First-principles data

## H_i in amorphous InGaZnO4 with a low mass density of 5.24 g/cm³, sample #2, 168 atoms
r2SCAN + transition-state theory results
remark: a learned potential made the glass; the activation energy is too high, to judge by measurements
base-10 logarithm of the defect diffusivity in cm²/s at 100 °C, Fermi energy at the conduction band edge, with trapping at charge -1: -15.6
base-10 logarithm of the defect diffusivity in cm²/s at 200 °C, Fermi energy at the conduction band edge, with trapping at charge -1: -12.9
base-10 logarithm of the defect diffusivity in cm²/s at 300 °C, Fermi energy at the conduction band edge, with trapping at charge -1: -11.1
base-10 logarithm of the defect diffusivity in cm²/s at 400 °C, Fermi energy at the conduction band edge, with trapping at charge -1: -9.9

## V_O in amorphous Ga-Zn-O (Ga:Zn = 5:1 at. ratio), averaged across samples
HSE06 + transition-state theory with r2SCAN prefactors results
remark: a learned potential made the glass; not checked against measurements
base-10 logarithm of the defect diffusivity in cm²/s at 100 °C, Fermi energy at the conduction band edge, with trapping at charge 0: -32.3
base-10 logarithm of the defect diffusivity in cm²/s at 200 °C, Fermi energy at the conduction band edge, with trapping at charge 0: -25.5
base-10 logarithm of the defect diffusivity in cm²/s at 300 °C, Fermi energy at the conduction band edge, with trapping at charge 0: -21.1
base-10 logarithm of the defect diffusivity in cm²/s at 400 °C, Fermi energy at the conduction band edge, with trapping at charge 0: -18.0

## interstitial H in amorphous Ga-Zn-O with an Ga/Zn atomic ratio of 1/5, sample #3, 150 atoms
r2SCAN + transition-state theory results
remark: a learned potential made the glass; the activation energy is too high, to judge by measurements
base-10 logarithm of the defect diffusivity in cm²/s at 100 °C, Fermi energy at the conduction band edge, with trapping at charge -1: -13.4
base-10 logarithm of the defect diffusivity in cm²/s at 200 °C, Fermi energy at the conduction band edge, with trapping at charge -1: -10.9
base-10 logarithm of the defect diffusivity in cm²/s at 300 °C, Fermi energy at the conduction band edge, with trapping at charge -1: -9.4
base-10 logarithm of the defect diffusivity in cm²/s at 400 °C, Fermi energy at the conduction band edge, with trapping at charge -1: -8.4

## a-In-Ga-Zn-O (In:Ga:Zn = 10:1:1) containing an H_i defect, sample #3, 177 atoms
HSE06 (relaxed in HSE06) + transition-state theory with r2SCAN prefactors results
remark: a learned potential made the glass; the activation energy is too high, to judge by measurements
log10 of the defect diffusion coefficient in cm²/s for charge state +1 at 100 °C: -18.0
log10 of the defect diffusion coefficient in cm²/s for charge state +1 at 200 °C: -14.4
log10 of the defect diffusion coefficient in cm²/s for charge state +1 at 300 °C: -12.1
log10 of the defect diffusion coefficient in cm²/s for charge state +1 at 400 °C: -10.5

## O-vacancy defect in a-In-Ga-Zn-O of metal composition In:Ga:Zn = 2:3:1 (atomic), sample #8, 174 atoms
DD-PBE0 + transition-state theory with r2SCAN prefactors results
remark: a learned potential made the glass; not checked against measurements; corrected for the glass's own relaxation
base-10 logarithm of the defect diffusivity in cm²/s at 100 °C, Fermi energy at the conduction band edge, with trapping at charge 0: -24.5
base-10 logarithm of the defect diffusivity in cm²/s at 200 °C, Fermi energy at the conduction band edge, with trapping at charge 0: -19.4
base-10 logarithm of the defect diffusivity in cm²/s at 300 °C, Fermi energy at the conduction band edge, with trapping at charge 0: -16.2
base-10 logarithm of the defect diffusivity in cm²/s at 400 °C, Fermi energy at the conduction band edge, with trapping at charge 0: -13.8